First-principles data

a (11-20)-oriented FeCoNi2 surface in P-3m1 (t_film = 4.9 Å) was studied in r²SCAN+rVV10, where its computed band gap Eg equals 0.00 eV. Within HSE06+D3, In4Ga2Te3Se3 in Cm is found to have a computed band gap Eg of 0.97 eV.